Calculated properties

Formula; Space group; Case; Theory; Theoretical bandgap [eV]; lab value
La3Cu2Sn4; C2/m; (100) in-plane biaxial strain of -1%; DFT-PBEsol; 0.0; -
C2N2S3; Pnma; 2 GPa; HSE06+D3; 3.6; -
Ba2PtCuSb2; P-6m2; (0001) in-plane biaxial strain of +1.5%; DFT (LDA); 0.0; -
TiTaFeCo; F-43m; -3% biaxial strain in the (001) plane, other dimensions held; DFT (r2SCAN); 0.0; -
C5H3Cl2N; Fmm2; -; HSE06+D3(BJ); 4.8; -
TaNbCo2Si4; P-4m2; constrained to the TaNbCo2Al4 lattice; hybrid DFT (HSE06); 0.0; -
HI3; P21/m; 1.5 GPa; HSE06+D3; 1.4; -
zinc silicate-II; -; 7.5 GPa; hybrid DFT (HSE06); 4.9; Zn2SiO4 (willemite, R-3) at ambient pressure: band gap 5.4 eV
WGeO4; Pnna; (001) in-plane biaxial strain of -1%; DFT (r2SCAN); 1.3; -
MgPbSSe; R3m; -; hybrid DFT (HSE06); 1.3; -
Zr2PtNiSi4; Cmc21; (001) in-plane biaxial strain of +2.25%; DFT (r2SCAN); 0.0; -
B5AlN4P2; R3; -; hybrid DFT (HSE06); 3.3; -